Calculated properties

| Crystal | System | Functional | Remark | Result |
|---|---|---|---|---|
| thermal ALD Ru on Ru(10-15), pulse sequence Ru(Cp)2 → O<sub>2</sub> | doses: 10 Pa for 2 s then 100 Pa for 10 s, with 5 s purges | a mean-field microkinetic model on rev-vdW-DF2 (worse than guessing on published processes) | this model missed its lab check; every site acts as a step edge in the model; the precursor already loosens a ligand as it lands; the model has no sink for the precursor's carbon, so any that stays limits growth; saturation is unsure, as dense layers rebuild the surface; self-limited growth | net Ru growth per cycle (200 °C) 1.8 atoms/nm²; net Ru growth per cycle (300 °C) 2.1 atoms/nm²; net Ru growth per cycle (400 °C) 2.8 atoms/nm² |
| three-step RuCl4/SiH4/H2 thermal ALD process for RuSi on Ru/Si-terminated RuSi(110) (CsCl structure) | doses: 10 Pa for 2 s then 100 Pa for 10 s then 100 Pa for 10 s, with 5 s purges | a mean-field microkinetic model on r2SCAN+rVV10//rev-vdW-DF2 (worse than guessing on published processes) | this model missed its lab check; growth from the precursor alone may be false; some by-products' volatility is assumed; the precursor may be bound too weakly, as this method favours another spin; self-limited growth, off the film's composition; the amount may depend on the film's assumed reach; the outcome rests on a by-product's vapour pressure, which is very unsure | net Ru growth per cycle (400 °C) 25 atoms/nm²; net Si growth per cycle (400 °C) 38 atoms/nm² |